First-principles data

According to r²SCAN, orthorhombic Ti2ScO5 [Cmcm] has a bulk modulus K of 179 GPa.